First-principles data

Within HSE06 + transition-state theory with a kT/h prefactor, a normally bonded Ge-Ge pair close to the interface in GeO₂-on-Ge(001) model 2 (0.0 Å into the Ge from interface 1, total charge +1, reaction: Ge-H-Ge → Ge-Ge + H on a nearby anion) (remark: one path at one site in one model; not checked against measurements) is found to have a log10 of the zero-point-corrected forward rate per second (at 125 °C) of -3.6 and a log10 of the zero-point-corrected forward rate per second (at 400 °C) of 3.4.
A Ti atom (bonded to 5 N at 2.00 to 2.16 Å and 1 F at 2.10 Å; bonded to the added F; in the electrode's outer plane) at F on O's site (1.9 Å into the amorphous ZrO2 from the electrode's outer plane) in a stack of TiN(001)/a-ZrO₂/TiN(001) stack with 5.2 extra O atoms per nm² was studied in PBEsol ΔSCF on r2SCAN geometries (remark: atoms' shifts narrowly missed their lab check; one small model of the interface), where its core-level Ti 2p binding-energy shift (relative to the same atom without the defect) equals -0.35 eV, its initial-state part of the Ti 2p shift (relative to the same atom without the defect) equals -0.19 eV and its final-state (screening) part of the Ti 2p shift (relative to the same atom without the defect) equals -0.16 eV.
Within HISS, W on Ti's site in tetragonal SrTiO3 (I4/mcm) (net spin 0 μB at charge +2 and 1 μB at charge +1) (remark: depends on the cell's size; may include a distortion of the host itself; this method missed its lab check) is found to have a transition level above valence band (+2/+1) of 3.69 eV and a transition level below conduction band (+2/+1) of 0.37 eV.
A substitutional Mg impurity at the In site neighboring a substitutional N impurity at the P site in InP (indium phosphide) (trigonal C_3v center, charge q = -1) was studied in RPBE at r2SCAN's lattice, where its bond length Mg-N (at the defect, 64-site cell, one k-point) equals 2.128 Å.
A Hf atom (bonded to O and 7 C, and to 3 Ru of the surface) of intact adsorbed Hf(MeCp)2Me(OMe) on clean Ru(0001) (adsorbate coverage of 0.63 per nm²) was studied in PBEsol ΔSCF on r2SCAN+rVV10 geometries (remark: its lab check passed, but had no case like this; partly dissociated, with a bond stretched by over 18%; its calibration, in a metal, may not carry over; at best metastable, as a reacted form is lower; less sure for a transition metal in a compound), where its core-level Hf 4f7/2 binding energy (from the Fermi level, calibrated to one measured line) equals 15.30 eV.
A Zn atom (bonded to 4 O; 2.42 Å from the defect) at an O vacancy holding one H (charge -1; as H on metal; the missing O was bonded to 2 Ga and 1 Zn; nearest metals Zn at 1.7 Å, Ga at 1.9 Å, Zn at 2.5 Å, Zn at 3.0 Å and Ga at 3.1 Å) in amorphous Ga-Zn oxide (Ga:Zn = 1:1) was studied in LAK on r2SCAN geometries (remark: such values missed their lab check; a learned potential made the glass; metals trap two of the electrons; includes a lasting rearrangement of the glass), where its quadrupole coupling C_Q of ⁶⁷Zn equals -15.3 MHz.
Within HSE06 ΔSCF on r2SCAN+rVV10 geometries, a C atom (in C2H7Si; bonded to 3 H and Si; one of 2 alike) of reacted SiHMe3 (split into C2H7Si (on N and Si) and CH3 (on Si)) on bare (0001)-oriented β-Si₃N₄ surface (adsorbate coverage of 0.67 per nm²) (remark: its lab check passed, but had no case like this; the surface is metastable, as it has a lower form; other products may be lower) is found to have a core-level C 1s binding energy (from the vacuum level of the adsorbate-free surface, calibrated to one measured line) of 289.94 eV.
the gas-phase dissociative electron attachment e⁻ + CoCp(CO)(thf) → CoCp(thf)⁻ (as loosely held pieces) + CO (thf: tetrahydrofuran) was studied in PBE0-D3(BJ)//ωB97X-D3(BJ) (remark: not checked against measurements; a ground state's spin is unsure), where its thermochemical threshold energy at 0 K equals 1.63 eV.
Within r2SCAN+rVV10, the reaction O-H* + AsCl3 → O-AsCl2* + HCl (first ligand exchange) on OH-terminated α-cristobalite SiO₂(101) with 4.9 OH nm⁻² as single silanols (calculated in a cell of 1.63 square nanometers) is found to have a length of the new As-O bond in the product of 1.76 Å.
Within HSE06-D3(BJ)//r2SCAN+rVV10, the ligand transfer F* + Zn(CH3)2 → CH3* + ZnF(CH3), which hands CH3 to a top Hf atom (originally bonded to 5 F and 3 O) on fluorinated monoclinic HfO2(-111), with 18.3 F per nm² (1.31 nm² cell) (remark: r2SCAN+rVV10 missed its lab check on barriers; a lower path may exist; a more strongly bound state lies off this path; the starting site has a lower form; the surface is metastable, as it has a lower form) is found to have an overall barrier (largest rise from any state to a later one, desorption included) of 1.84 eV.
Within HSE06 ΔSCF on r2SCAN+rVV10 geometries, a C atom (in C2H6Al; bonded to 3 H and Al; C-Al 2.00 Å) of the adsorbed product of the step O-H* + AlMe3 → O-AlMe2* + CH4 on β-phase Ga₂O₃ (010) facet with a hydroxyl layer of 5.8 terminally bound and 5.8 bridge-bonded OH per nm² (adsorbate coverage of 0.73 per nm²) (remark: its lab check passed, but had no case like this; the product may have lower forms) is found to have a core-level C 1s binding energy (from the vacuum level of the adsorbate-free surface, calibrated to one measured line) of 287.70 eV.
an O vacancy with added H and F near the interface of nitrided SiO2 on the polar faces of 4H-SiC (0.9 Å into nitrided a-SiO₂ from interface 1 (Si-face 4H-SiC(0001)/SiO₂)) was studied in HSE06 (remark: one site in one model; one charge is only metastable; this method missed its lab check), where its transition level above valence band of 4H-SiC (+1/0) equals -0.38 eV.
Within HSE06, Cr on Al's site in rhombohedral LaAlO3 (R-3c) (in its lowest form at each charge) (remark: rough, as the host's stress is far from linear; not checked against measurements) is found to have a pressure coefficient of the transition level's height above the valence band (+2/+1) of 2 meV/GPa and a pressure coefficient of the transition level's depth below the conduction band (+2/+1) of -12 meV/GPa.
Within ωB97M-V/C-PCM//B3LYP-D4, silicon–hydrogen bond cleavage by the HF₂⁻ ion in water for silicon modeled as a Si(SiH₃)₃-H cluster (with 4 extra explicit water molecules and 1 M etchant, via an associative route) (remark: this method missed its lab check) is found to have a Gibbs energy barrier at 25 °C (largest rise from the reactants or any minimum reached first) of 99.7 kJ/mol and a log10 of the Eyring rate per bond in s⁻¹ (25 °C, 1 mol/L of etchant) of -4.7.
Within ωB97M-V/SMD//B3LYP-D4, the first intermediate formed when water, aided by NH₃, cleaves the Si-N bond of the silicon nitride model cluster SiH(OH)₂-NHSiH₃ in aqueous solution (3 further explicit waters, etchant at 1 mol/L, associative path; at this point: adduct) is found to have a Si-N Wiberg bond order (bond to the leaving group) of 0.70, an intrinsic atomic orbital charge on the central Si of 1.57 e and an intrinsic atomic orbital charge on the leaving N of -1.17 e.
Within RPBE on rescaled r2SCAN geometries, S migration by the interstitial mechanism in Mo2C (Pbcn) (at rest S takes a site of C and pushes that atom out) (remark: not checked against measurements; the lowest interstitial has a host atom off its site, which may take a high barrier to reach; in the undisturbed crystal it would dissolve less, bind to vacancies more strongly and perhaps move faster; reaching this path from the most stable site may cost more) is found to have a migration barrier for diffusion along [001] (without zero-point energy) of 1.22 eV and a migration barrier for diffusion along [001] (with zero-point energy from r2SCAN) of 1.20 eV.